First-principles data

a single Zn adatom at a close-packed step of Ta(110)
functional: r²SCAN+rVV10
remark: the program warned about an electronic state; the slab's magnetism may be an artefact
energy change on moving from the terrace to the foot of the step: -0.500 eV

C (Fd-3m), defect pair of an interstitial hydrogen atom and substitutional sulfur, global-minimum configuration found for each charge state
functional: HSE06
remark: a charge isn't stable at this strain
ΔEf at -2% biaxial strain in the (001) plane, lowest-energy defect orientation, q = -1, EF = E_VBM: 840 meV
ΔEf at +2% biaxial strain in the (001) plane, lowest-energy defect orientation, q = -1, EF = E_VBM: -1668 meV

Si22C22O33H66 model of organosilicate glass (SiCOH) with a methyl-to-silicon ratio of 1, one NO molecule, single-cell bottleneck, center-to-nearest-atom distance 1.61 Å in the pristine glass, closest approach 2.47 Å between O and H
functional: transition-state theory on r²SCAN+rVV10
remark: not checked against measurements; the glass is a bond-switching model; the search can miss sites where the gas takes an electron or reacts; what the saddle joins is unconfirmed; a lower path may be missing; the top is approximate, as no saddle converged; uncertain by an order of magnitude or more; a real film may be far more permeable
log10 P at 25 °C for that cell (dilute-gas permeability P in mol/(m·s·Pa)): -17.4
log10 P at 200 °C for that cell (dilute-gas permeability P in mol/(m·s·Pa)): -16.4
log10 P at 400 °C for that cell (dilute-gas permeability P in mol/(m·s·Pa)): -15.9

baddeleyite (ZrO2), zirconium-site aluminum, charge state -1
functional: PBEsol (partly with r²SCAN force constants) + T-matrix
remark: not checked against measurements; the defect's scattering is probably a little low; a charged defect's resonance can depend on the cell's size; the host's anharmonic force constants fit less well than usual
f_res,min from the phonon scattering phase shifts, sharp or broad resonance: 6.5 THz

Ti-site Be in amorphous Ti35Al15N50, mean value over the sites sampled
functional: r2SCAN
remark: not checked against measurements; a learned potential made the glass
formation energy of the substitutional atom, bulk Be and Ti references: 1.37 eV

(111)-oriented germanium in which every top surface atom carries one H atom, etch step (*Ge)GeF3 + H2O(g) → *GeH + GeF3(OH)(g) (H2O breaking the last Ge-Ge back bond; once the site has reacted with 2 HF), supercell cross-section 1.25 nm²
functional: r²SCAN+rVV10
remark: may include the relief of strain in an etched pit
length of the new germanium–hydrogen bond in the reaction product: 1.53 Å

reaction Pt(CH3)3(Cp)* → Pt(cyclo[CCHCHCHCH])(CH3)3* + H* on Si-terminated PtSi(011) (axes b < a < c) precovered with 3.8 CH3 per nm², cell cross-section 1.58 nm^2
functional: optB88-vdW//rev-vdW-DF2
remark: the same calculation in rev-vdW-DF2 missed its lab check on clean surfaces' barriers
activation barrier relative to the adsorbed reactant: 1.15 eV
transition-state energy referenced to the vapour-phase reactant: -0.63 eV

amorphous gallium-zinc oxide (2:1 Ga:Zn), Ga atom (neighbours O at 1.84, 1.85 and 1.97 Å; H at 1.56 Å; nearest metal Zn at 3.06 Å; 1.56 Å from the defect) at interstitial H (charge -1; as H on metal; nearest metals Ga at 1.6 Å, Ga at 2.0 Å, Ga at 2.5 Å, Ga at 3.1 Å and Zn at 3.4 Å)
functional: r2SCAN
remark: such values missed their lab check; a learned potential made the glass; usually not the lowest form at this charge; the sign means little, as η is near 1
⁷¹Ga quadrupole coupling constant (C_Q): 18.5 MHz
EFG asymmetry parameter η: 0.95

am-Ga2O3, O atom (neighbours Ga at 1.84 Å (which has 4 O), Ga at 1.87 Å (4 O), Ga at 1.94 Å (4 O)), quenched sample no. 7, free of defects
functional: HSE06 ΔSCF on r²SCAN geometries
remark: not checked against measurements; a learned potential made the glass
O 1s core-level shift (CLS) from the mean O binding energy in the pristine film: 0.82 eV

amorphous In-Ga oxide (In:Ga = 1:5), O atom (neighbours Ga at 1.86 Å (which has 4 O), Ga at 1.90 Å (4 O), Ga at 1.92 Å (4 O); 3.82 Å from the defect) at an O vacancy (charge +2; the missing O was bonded to 1 In and 2 Ga; nearest metals In at 1.9 Å, Ga at 2.0 Å, Ga at 2.6 Å, Ga at 2.7 Å and In at 3.3 Å)
functional: HSE06 ΔSCF on r²SCAN geometries
remark: not checked against measurements; a learned potential made the glass; includes a lasting rearrangement of the glass; without the cell's charged background, about 0.2 eV higher per unit of positive charge
O 1s core-level shift (CLS) from the mean O binding energy in the pristine film: 0.94 eV

In-Ga-Zn oxide (amorphous, 2:1:3 metal atomic ratio), O atom (bonded to 4 Zn; 2.98 Å from the defect) at an O vacancy holding one H (charge +1; as H on metal; the missing O was bonded to 1 Ga and 3 Zn; nearest metals Zn at 1.8 Å, Zn at 2.0 Å, Zn at 2.3 Å, Ga at 2.9 Å and Zn at 3.4 Å)
functional: r2SCAN
remark: not checked against measurements; a learned potential made the glass; without the cell's charged background, about 0.2 eV higher per unit of positive charge; with the core hole its sign may differ
O 1s BE shift (initial state only) vs. mean O BE of the defect-free film: 0.02 eV
initial-state contribution to the O 1s binding energy shift, referenced to the same atom with no defect present: -0.08 eV

zinc-blende BP (F-43m), La on B's site, neutral, La relaxed off the site
functional: r²SCAN + T-matrix
remark: not checked against measurements; rough, as an atom is too loosely held to be harmonic
f_res,min from the phonon scattering phase shifts, sharp or broad resonance: 1.1 THz